Computed values

formula, case, method, remark, result
AlN(0001) with 75% NH2 and 25% NH3 on the top-layer Al sites, "Al atom (bonded to O and 2 C, and to N of the surface) of intact adsorbed AlMe2(OiPr), surface coverage 1.00 nm⁻²", HSE06 ΔSCF on r²SCAN+rVV10 geometries, not checked against measurements; the slab has an unscreened polarization field, Al 2p3/2 core-level binding energy shift ΔE_B referenced to Al bonded to O and 2 C in the free Al(CH3)2(OiPr) molecule -2.78 eV
bare (110) face of NiAl, "surface Al atom (bonded to 6 Ni and 4 Al, and to Cl of the adsorbate; level with the adsorbate-free surface's top heavy atom; one of 2 alike) beside reacted SOCl2 (split into OS (on Al and Ni) and 2 × Cl (on Al and Ni)), surface coverage 1.08 nm⁻²", PBEsol ΔSCF on r²SCAN+rVV10 geometries, "its lab check passed, but had no case like this; other products may be lower", Al 2p3/2 BE shift from the substrate signal 0.18 eV
pristine (0001) facet of α-phase Al2O3, "surface Al atom (bonded to 5 O; 0.7 Å below the adsorbate-free surface's top heavy atom) beside intact adsorbed MgCp2, surface coverage 0.73 nm⁻²", PBEsol ΔSCF on r²SCAN+rVV10 geometries, "its lab check passed, but had no case like this; partly dissociated, with a bond stretched by over 18%", Al 2p3/2 BE shift from the substrate signal -0.14 eV
bare (110) face of RuAl, "surface Al atom (bonded to 6 Ru and 2 Al, and to F of the adsorbate; level with the adsorbate-free surface's top heavy atom; one of 2 alike) beside reacted CF3 (split into CF (on Ru) and 2 × F (on Al and Ru)), surface coverage 1.00 nm⁻²", r²SCAN ΔSCF on r²SCAN+rVV10 geometries, "its lab check passed, but had no case like this; other products may be lower", Al 2p3/2 BE shift from the substrate signal 0.86 eV; initial-state contribution to the substrate-referenced aluminum 2p3/2 binding-energy shift 0.78 eV; final-state term of ΔE_B(Al 2p3/2) relative to the substrate peak 0.08 eV